Simulation summary

HSE06 run on cubic Y2O3 in Ia-3, cubic, complex formed by a vacant yttrium site and a substitutional germanium impurity at the yttrium site, charge -1, spin 1/2, on the Y site with 6 O at a mean 2.28 Å and the Y site with 6 O at a mean 2.28 Å, about C1 symmetry, nucleus: Y with 6 O at 2.20 to 2.49 Å, 2.21 Å from the atom with the most spin (remark: this charge is never the stable one; the isotropic part lacks core polarization) finished: ⁸⁹Y Fermi contact coupling a_iso = 8.65 MHz, A_dip(⁸⁹Y) (A∥ = A_iso + 2A_dip) = -0.11 MHz